Computed values

InIrO in P-1
functional: DFT (r2SCAN)
formation energy: -0.96 eV per atom